Crystal & Symmetry & System & Functional & Result \\
\hline
GaB$_{2}$NP$_{2}$ & P3m1 & on the lattice of GaB2NAs2 & HSE06 & calculated E$_{g}$^dir 1.469 eV; shear modulus (VRH average) 121.0 GPa; VRH Young's modulus 264.7 GPa; second-order elastic constant C$_{11}$ 285.1 GPa; second-order elastic constant C$_{12}$ 22.32 GPa; second-order elastic constant C$_{13}$ 15.25 GPa \\
C$_{14}$H$_{30}$Cl$_{2}$N$_{4}$O$_{8}$ & P1 & at 2 GPa & M05-2X & calculated E$_{g}$^dir 8.986 eV \\
La$_{7}$YO$_{12}$ & Pm & at 6 GPa & r²SCAN & calculated E$_{g}$^dir 3.061 eV \\
S & Pnnm & - & GW (G0W0@r2SCAN) & calculated E$_{g}$^dir 3.872 eV \\